Computed values

r²SCAN+rVV10 run on PaAc2Cs2Se6 (C2/m) finished: electron band mass = 4.00 m₀
r2SCAN meta-GGA run on ReSr2LiN4 (P21/m) finished: electron band mass = 0.82 m₀
r2SCAN meta-GGA run on NaPuWO8Se (I-4) finished: electron band mass = 2.70 m₀
r2SCAN meta-GGA run on CuRb6F12 (R-3) finished: electron band mass = 17.00 m₀
r2SCAN meta-GGA run on HgBiK2O4 (C2) finished: electron band mass = 1.10 m₀
r2SCAN meta-GGA run on aluminium sulphide (Cc) finished: electron band mass = 0.61 m₀
r2SCAN meta-GGA run on BiAgSrF6 (P42nm) finished: electron band mass = 2.40 m₀
r2SCAN meta-GGA run on Cr4GaNaS8 (F-43m) finished: electron band mass = 0.50 m₀
r²SCAN+rVV10 run on Cs2P3Se6 (P21/c) finished: electron band mass = 0.55 m₀
r²SCAN+rVV10 run on PtCs2Br2F4 (I4/mmm) finished: electron band mass = 0.42 m₀
r2SCAN meta-GGA run on CsCN5 (P21/c) finished: electron band mass = 26.00 m₀
r²SCAN+rVV10 run on KMgInCl4 (P21/m) finished: electron band mass = 0.96 m₀
r2SCAN meta-GGA run on Na2LiAlAs2 (Cmce) finished: electron band mass = 0.43 m₀
r²SCAN+rVV10 run on C6H4CuNO2 (Fdd2) finished: electron band mass = 2.90 m₀
r²SCAN+rVV10 run on Cs5ClF4 (C2/m) finished: electron band mass = 0.48 m₀
r2SCAN meta-GGA run on magnesium hafnate (Cmcm) finished: electron band mass = 0.42 m₀